According to HSE06@PBE, the (11-20) surface of Li2NbBiO6 (R-3) (7.8 Å film) has a theoretical bandgap energy of 2.55 eV.
At the GGA-PBEsol level, monoclinic Pd$_{3}$Ir$_{2}$PtGe$_{3}$ (Pm) shows a theoretical bandgap energy of 0.00 eV.